DFT results

Ru₇₀Ta₃₀ (amorphous), NM calculation, pair cutoffs ri + rj + 0.45 Å from covalent radii
functional: r2SCAN
remark: a learned potential made the glass
mean number of ruthenium atoms coordinating each Ru atom: 7.79
average CN of Ta around Ru: 4.54
average CN of Ru around Ta: 10.60
mean number of tantalum atoms coordinating each Ta atom: 3.67